{"compound": "BiSb", "space_group": "Fm-3m", "method": "DFT (PBE)", "incompressibility [GPa]": 51}